Calculated properties

| Crystal | Space group | Case | Method | Remark | Result |
|---|---|---|---|---|---|
| bare Rh(111) | - | Cl atom (in C2H6ClSi; bonded to Si, and to Rh of the surface) of reacted SiMe2Cl2 (split into C2H6ClSi (on Rh) and Cl (on Rh)), coverage 1.01 per nm² | r²SCAN ΔSCF on r²SCAN+rVV10 geometries | not checked against measurements; other products may be lower | core-level Cl 2p3/2 binding-energy shift (relative to Cl bonded to Si in gaseous SiMe2Cl2, after adding the adsorbate-free surface's work function) -1.88 eV; initial-state part of the Cl 2p3/2 shift (relative to Cl bonded to Si in gaseous SiMe2Cl2, after adding the adsorbate-free surface's work function) 1.05 eV; final-state (screening) part of the Cl 2p3/2 shift (relative to Cl bonded to Si in gaseous SiMe2Cl2, after adding the adsorbate-free surface's work function) -2.93 eV |
| β-Ga2O3(010) capped with amorphous SiO2 | - | mean line of the regular Si atoms inside the amorphous SiO2 in a stack | PBEsol on HSE06 geometries | one small model of the interface; the frozen core made Si's shifts 12% too large in test molecules | standard deviation over atoms of the initial-state Si 2p shift 0.20 eV |
| reaction of adsorbed cyclo[CCH2CH2CHCCH2CH2CH] with adsorbed O to adsorbed cyclo[CCH2CH2CHCCHCH2CH] and OH on Ir(111) | - | - | rev-vdW-DF2 | - | C-H distance in the transition state (breaking bond) 1.45 Å; H-O distance in the transition state (forming bond) 1.46 Å; magnitude of the transition state's imaginary frequency (rigid slab) 1382 cm-1; net Bader charge on the adsorbate in the transition state -0.99 e; zero-point correction to the forward barrier -0.15 eV |
| adlayer of tmeda on Si-terminated NiSi2(111) | - | 1.54 nm² cell, tmeda: tetramethylethylenediamine | rev-vdW-DF2 | not checked against measurements | mean adsorption energy per adsorbate (negative if bound) (0.7 per nm²) -1.57 eV; mean adsorption energy per adsorbate (negative if bound) (1.3 per nm²) -1.42 eV; mean adsorption energy per adsorbate (negative if bound) (2.6 per nm²) -1.24 eV |
| SiO2 glass | - | one Kr atom, most stable site in a single supercell, center 3.09 Å from the nearest unperturbed host atom, shortest guest–host distance d(Kr–O) = 3.16 Å | r²SCAN+rVV10 | not checked against measurements; a learned potential made the glass | solution energy (from the free gas, negative if bound) -0.25 eV; zero-point correction to the solution energy 0.01 eV |
| Al–Ce co-doped polar o-phase Hf0.5Zr0.5O2 (Pca2_1) with Al on 12.5% and Ce on 6.25% of cation sites, compensated by vacancies on 3.12% of O sites | - | cell and ions relaxed to zero stress, single Hf13Zr13Al4Ce2O62 SQS cell, single-domain state, 1 along the long axis, 3 along P measured from the fluorite phase | HSE06 | not checked against measurements; the polar phase is strongly distorted | piezoelectric constant d33,f of a clamped film (along c) -8.75 pm/V |
| InGaZnO4 in the amorphous phase | - | O atom (bonded to 1 In, 2 Ga and 1 Zn; 3.54 Å from the defect) at interstitial H (charge +1; as a hydroxyl; nearest metals Ga at 2.3 Å, Ga at 2.4 Å, Zn at 2.6 Å, Zn at 2.6 Å and Ga at 2.9 Å) | LAK on r²SCAN geometries | such values missed their lab check; a learned potential made the glass | quadrupole coupling C_Q of ¹⁷O -3.35 MHz |
| dissociation of adsorbed NH3 into adsorbed NH2 and H on O-precovered Ru(0001) (7.9 O atoms per nm²) | - | 1.02 nm² of surface per periodic cell | r²SCAN+rVV10//rev-vdW-DF2 | not checked against measurements | reaction energy (each species adsorbed separately) 0.80 eV |
| the reaction Al(CH3)3(g) + RuO4(g) → RuAl(s) + 3/2 C2H6(g) + 2 O2(g) | - | - | RPBE//rev-vdW-DF2 | this method missed its lab check, putting depositions too far uphill | electronic reaction energy 1.33 eV; reaction free energy with each gas at 1 bar (200 °C) 0.73 eV; reaction free energy with each gas at 1 bar (300 °C) 0.58 eV; reaction free energy with each gas at 1 bar (400 °C) 0.44 eV |
| gas-phase reaction In(OMe)3 + NH3 → In(NH2)(OMe)2 + MeOH | - | - | PBE0-D3(BJ) | not checked against measurements; the saddle lies below the separated products; the reactants first form a complex; the barrier from the reactants' complex may be much higher | activation enthalpy at 298 K (one step, from separated reactants) -49.8 kJ/mol; activation entropy at 298 K and 1 bar (one step, from separated reactants) -149 J/(mol K) |
| tungsten (110) surface with adsorbed CO | - | 1.14 nm² of surface per periodic cell | RPBE//rev-vdW-DF2 | at best metastable in rev-vdW-DF2; a forced packing, past saturation | mean adsorption energy per adsorbate (negative if bound) (18.4 per nm²) -0.12 eV |
| amorphous HfO2 with 6.7 OH per nm² | - | tetrakis(dimethylamido)hafnium adsorbed on a full inhibitor layer of methanesulfonic acid (bound by MeSO3H + OH* → CH3SO3* + H2O; 4.2 per nm²), less one molecule per cell,, 1.19 nm² cell | rev-vdW-DF2//r²SCAN+rVV10 | not checked against measurements; one patch of a glass that a learned potential made; the reference layer relaxed to a lower form | molecular adsorption energy (negative if bound) -0.73 eV |
| AlN | - | osmium dopant on an aluminum site (OsAl), most stable geometry for each charge state | DD-r²SCAN | not checked against measurements | lowest principal value of the elastic dipole (positive if it expands the crystal) (charge -1, Fermi level at the valence band top) -5.1 eV; middle principal value of the elastic dipole (positive if it expands the crystal) (charge -1, Fermi level at the valence band top) 17.4 eV; highest principal value of the elastic dipole (positive if it expands the crystal) (charge -1, Fermi level at the valence band top) 17.4 eV |
| amorphous HfO2 sandwiched between two W(110) electrodes | - | Hf atom (bonded to 4 O at 1.99 to 2.44 Å and 3 W at 2.92 to 3.69 Å; 2.7 Å into the amorphous HfO2 from the electrode's outer plane) in a stack | r2SCAN | one small model of the interface; the stack has a lower, rebuilt form | Bader charge of Hf (ground state) 2.29 e; gain of electrons on the atom with a core hole (in the bands within about 1 eV of the Fermi level) 0.62 |
| gaseous Fe(CO)3(SMe2)⁺ | - | doublet, cation of: tricarbonyl(dimethyl sulfide)iron | r²SCAN-D4//ωB97X-D3(BJ) | a ground state's spin is unsure | electronic energy of the quartet relative to the doublet 0.41 eV |
| Si replacing Ni at the (110) twin boundary in NiSi with the MnP structure | - | a single antisite in a boundary cell of area 0.68 nm² | r2SCAN | not checked against measurements; the fracture surfaces are metastable | Rice-Wang change in the work of separation per antisite atom (negative if embrittling) (antisite atom at its most stable site on either fracture surface) -1.85 eV; change in the work of separation per area (antisite atom at its most stable site on either fracture surface) -0.44 J/m²; free-surface segregation energy from a substitutional site in bulk NiSi (negative if bound) (antisite atom at its most stable site on either fracture surface) -2.29 eV |
| gaseous SnCl3(OH) | - | name: trichloro(hydroxo)tin | ωB97M-V//ωB97X-D3(BJ) | - | change in the cation's energy on relaxing from the neutral's geometry -1.01 eV; change in the anion's energy on relaxing from the neutral's geometry -1.31 eV |
| L12 Al3Sc | #221 | manganese dopant on an aluminum site (MnAl) | PBEsol | not checked against measurements | slope of the formation energy with tensile strain under uniaxial stress along [100] (maximum over orientations) 10 meV/% |
| reaction SbF4(g) → SbF3(g) + F(g) | - | - | ωB97M-V//ωB97X-D3(BJ) | not checked against measurements | bond dissociation energy at 0 K 1.63 eV |
| a-Al2O3 with a surface OH coverage of 7.2 per nm² | - | MoCl5 adsorbed on a full inhibitor layer of acetylacetone (enol) (bound by Hacac + OH* → C5H7O2* + H2O; 3.6 per nm²), less one molecule per cell,, cell footprint 1.11 nm² | r²SCAN+rVV10 | a better pose may have been missed; one patch of a glass that a learned potential made; the adsorbed precursor has a lower state, perhaps behind a barrier; the slab has a lower form | shortest distance from the molecule's Cl to an inhibitor's H 2.77 Å; height of the precursor's Mo above the undisturbed layer's top heavy atom 0.2 Å; net Bader charge of the adsorbed molecule -0.25 e |
| gaseous Ta(iPr)Cl4 | - | name: tetrachloro(isopropyl)tantalum | ωB97M-V//ωB97X-D3(BJ) | - | C 2p share of the orbital emptied by vertical ionization 48 %; Ta 5d share of the orbital emptied by vertical ionization 18 %; H 1s share of the orbital emptied by vertical ionization 14 %; Cl 3p share of the orbital emptied by vertical ionization 13 %; root-mean-square radius of the orbital emptied by vertical ionization 2.0 Å |
| wurtzite AlN with Ca on 8.33% of the cation sites and Ti on 8.33% of the cation sites | - | (0001) film at 0% biaxial strain, one quasi-random Al40Ca4Ti4N48 cell, single domain | LDA | not checked against measurements | piezoelectric constant e33 1.87 C/m²; piezoelectric constant e31 -0.62 C/m²; piezoelectric constant e15 -0.36 C/m²; piezoelectric constant e31,f of a clamped film -1.44 C/m² |
| H-terminated Si(110) | - | reaction Si2H6(g) + H* → Si2H5* + H2(g) (exchange with a surface group; the molecule's Si atom gives one of its own H atoms to the leaving group, and takes the surface's) at a surface Si atom, cell cross-section 1.25 nm² parallel to the surface | transition-state theory on ωB97M-V//r²SCAN+rVV10 with a CCSD(T) cluster correction | not checked against measurements | log10 of the rate of crossing the barrier in s⁻¹ (from the gas at 1 Torr, per free site, 400 °C) -11.2; log10 of the rate of crossing the barrier in s⁻¹ (from the gas at 1 Torr, per free site, 600 °C) -7.7; log10 of the rate of crossing the barrier in s⁻¹ (from the gas at 1 Torr, per free site, 800 °C) -5.4; log10 of the rate of crossing the barrier in s⁻¹ (from the gas at 1 Torr, per free site, 1000 °C) -3.8; log10 of the rate constant of crossing the barrier in s⁻¹ (from the adsorbed state, 400 °C) -3.3; log10 of the rate constant of crossing the barrier in s⁻¹ (from the adsorbed state, 600 °C) 0.5 |
| cristobalite-like GeSe2 | #122 | hafnium dopant on a germanium site (HfGe) | r²SCAN+rVV10 | - | Bader charge of the Hf atom (defect charge 0) 1.99 e; Bader charge of the Hf atom (defect charge -2) 2.00 e |